First-principles data

1. tetragonal Sc$_{2}$RuPt (#123), (100) biaxial strain, ε = +2%: HSE06 hybrid DFT (remark: doubtful) density of electronic states g(E) within roughly 0.2 eV on either side of the Fermi level 0.180 states/eV per atom, average v$_{F}$ 6.801 10⁵ m/s